Within LAK on r2SCAN geometries, the 98 O atoms in amorphous mixed oxide of indium, gallium and zinc in the atomic proportions 3:1:1 (defect-free, quenched sample 6) (remark: such values missed their lab check; a learned potential made the glass) is found to have a mean absolute ¹⁷O quadrupolar coupling constant C_Q over all sites of 3.13 MHz, a mean abs(C_Q) of ¹⁷O (43 sites, O–metal CN = 3) of 4.30 MHz and a mean abs(C_Q) of ¹⁷O (55 sites, O–metal CN = 4) of 2.22 MHz.
Within HSE06 on r2SCAN geometries, amorphous In-Ga-Zn oxide (In:Ga:Zn = 1:3:6) (defect-free) (remark: such values missed their lab check; a learned potential made the glass) is found to have a ¹⁷O NMR quadrupolar coupling C_Q (mean absolute value, averaged over 8 melt-quench models) of 3.72 MHz, a lowest per-sample mean magnitude of the ¹⁷O nuclear quadrupole coupling constant C_Q across 8 quenched samples of 3.38 MHz, a ¹⁷O NMR quadrupolar coupling C_Q (mean absolute value, maximum over 8 melt-quench models) of 4.00 MHz, a 1σ quench-to-quench scatter of the mean absolute C_Q of ¹⁷O (8 quenched samples) of 0.22 MHz, a mean magnitude of the ⁶⁷Zn nuclear quadrupole coupling constant C_Q, averaged over 8 quenched samples of 22.8 MHz and a lowest average absolute ⁶⁷Zn quadrupole coupling constant C_Q of 8 quenched models of 20.9 MHz.